Computed values

a-InGaZnO₄ (low density, 5.24 g/cc), O atom (bonded to 2 In and 1 Zn at 1.97 to 2.16 Å), no defects, quench #2 by r²SCAN with semicore states (remark: such values missed their lab check; a learned potential made the glass) => ¹⁷O quadrupole coupling constant (C_Q) -5.95 MHz
the gas-phase dissociation C6HF5 → C6HF4 (SMILES Fc1[c]cc(F)c(F)c1F) + F, parent molecule: pentafluorobenzene by PBE0-D3(BJ)//ωB97X-D3(BJ) (remark: not checked against measurements) => 0 K bond dissociation energy 5.23 eV
amorphous GaZnO_x (Ga/Zn = 2/1), Ga atom (neighbours O at 1.79, 1.84 and 1.90 Å; H at 1.64 Å; nearest metal Ga at 3.00 Å; 1.64 Å from the defect) at an O vacancy holding one H (charge +1; as H on metal; the missing O was bonded to 3 Ga; nearest metals Ga at 1.8 Å, Ga at 2.0 Å, Ga at 2.3 Å, Ga at 3.3 Å and Zn at 3.4 Å) by r²SCAN ΔSCF (remark: not checked against measurements; a learned potential made the glass; without the cell's charged background, about 0.2 eV higher per unit of positive charge) => Ga 2p XPS binding energy shift vs. the mean over Ga atoms in the defect-free film 0.46 eV
gas-phase dissociative electron attachment e⁻ + WCpH2 → WH2⁻ + Cp by ωB97M-V//ωB97X-D3(BJ) (remark: not checked against measurements; a ground state's spin is unsure) => 0 K thermochemical limit for the reaction 3.59 eV
reaction H2* + Br* → HBr* + H* on Si-terminated C49-TiSi2(021) (axes a < c < b) by rev-vdW-DF2 => length of the breaking H-H bond at the TS 0.88 Å, H-Br bond length in the transition state (forming bond) 1.86 Å, ν_imag of the transition state (magnitude, slab frozen) 251 1/cm, net adsorbate charge at the transition state from Bader analysis -0.62 e, ΔZPE‡ (forward) 0.02 eV
decomposition of adsorbed CHC(CH)OH to adsorbed CHCOH and adsorbed CH on the Ni(111) surface by rev-vdW-DF2 (remark: the barrier may be too low, as DFT didn't follow the whole path) => length of the breaking C-C bond at the TS 1.92 Å, ν_imag of the transition state (magnitude, slab frozen) 234 1/cm, net adsorbate charge at the transition state from Bader analysis -0.78 e, ΔZPE‡ (forward) -0.06 eV
gas-phase reaction Hf(SiH3)Cl3 → Hf(SiH3)Cl2 + Cl by a collision-limit estimate on ωB97M(2)//PBE0-D3(BJ) (remark: not checked against measurements) => common logarithm of an upper bound on the high-pressure-limit rate constant in s⁻¹ at 200 °C -40.2, common logarithm of an upper bound on the high-pressure-limit rate constant in s⁻¹ at 300 °C -30.1, common logarithm of an upper bound on the high-pressure-limit rate constant in s⁻¹ at 400 °C -23.0
Hf(NMe2)4 adsorbed on bare θ-TaN(0001), ending in Ta, molecular adsorption, coverage 1.12 nm⁻² by vdW-DF2 (remark: the surface is metastable, as it has a lower form; at best metastable, as a reacted form is lower in r2SCAN+rVV10) => shortest N_ads–Ta_surf bond distance 2.44 Å
3C-carborundum, erbium substitutional on carbon, charge +3, Er relaxed off the site, like an interstitial beside a vacancy, no free-carrier scattering by r²SCAN + T-matrix and Boltzmann transport (remark: this method missed its lab check on dopants that give free carriers; the defect's scattering is probably a little low; may not be converged in the phonon mesh) => κL at room temperature with 1 × 10¹⁷ defects/cm³ 500 W m-1 K-1, lattice component of the thermal conductivity at room temperature with 1 × 10¹⁸ defects per cm³ 465 W m-1 K-1, κ_lat(300 K) at a defect concentration of 1×10¹⁹ cm⁻³ 323 W m-1 K-1, lattice thermal conductivity at room temperature for a defect concentration of 1 × 10²⁰ cm⁻³ 119 W m-1 K-1
reaction HfF₃(NH₃)(g) → HfF₃(g) + NH₃(g) by CCSD(T)//ωB97X-D3(BJ) (remark: not checked against measurements) => 0 K bond dissociation energy 0.89 eV
pristine Rh(111), Cl atom (bonded to Ta, and to 2 Rh of the surface; one of 2 alike) of intact adsorbed TaCl5, surface coverage 1.01 nm⁻² by r²SCAN ΔSCF on r²SCAN+rVV10 geometries (remark: its lab check passed, but had no case like this) => Cl 2p3/2 core-level binding energy relative to EF (calibrated against one experimental peak) 198.71 eV
SiH₄ on the fluorinated (0001) surface of wurtzite ZnO, bridging F density 5.6 nm⁻², molecular adsorption, coverage 0.92 nm⁻² by RPBE-D3//r²SCAN+rVV10 (remark: not checked against measurements; the slab has an unscreened polarization field; a bond of the surface opens) => adsorption energy, defined as E(adsorbate/surface) − E(surface) − E(free adsorbate) -0.26 eV
MoOI on tetragonal MoSi₂(112) with Si termination by detailed balance with unit sticking on RPBE//rev-vdW-DF2 (remark: the same calculation in rev-vdW-DF2 missed its lab check on binding energies) => log10 of the desorption rate constant in s⁻¹ at 200 °C -29.9, log10 of the desorption rate constant in s⁻¹ at 300 °C -21.4, log10 of the desorption rate constant in s⁻¹ at 400 °C -15.5
Be-doped tetragonal (P42/nmc) ZrO₂ with Be on 3.12% of cation sites and compensating vacancies on 1.56% of O sites, coherent with the (111) plane of the polar phase at +2% biaxial strain, in its own most stable orientation, one SQS supercell (Zr₃₁BeO₆₃) by PBEsol (remark: not checked against measurements; the tetragonal cell is distorted, and is tetragonal only on average) => shortest cell edge in the pseudocubic setting 5.099 Å, intermediate axis length of the pseudocubic unit cell 5.102 Å, longest pseudocubic lattice parameter 5.214 Å
gaseous MoO(OH)2F2 by ωB97X-D3(BJ) => electric dipole magnitude 2.76 D
diamond cubic Si (Fd-3m), Ni on Si's site, charge +1, spin 1/2, about C3v symmetry, nucleus: Ni with 4 Si at 2.28 to 2.29 Å, part of the defect and with the most spin by HSE06 (remark: sensitive to the k-mesh) => Voronoi spin population of the atom 0.338 electrons, s-orbital spin population in the atom's PAW sphere 0.001 electrons, integrated p spin density inside the atomic PAW sphere 0.041 electrons, integrated d spin density inside the atomic PAW sphere 0.193 electrons